Calculated properties

Ba3N6Pa2Sr in C2/m, #12 by r2SCAN shifted to the HSE06 gap → long-wavelength refractive index 2.62, high-frequency dielectric constant ε∞ 6.84, real part of the complex refractive index at 589 nm 2.95, long-wavelength refractive-index anisotropy 0.097, birefringence at a wavelength of 589 nm 0.131, energy at which direct absorption first reaches 1 per micrometre 1.48 eV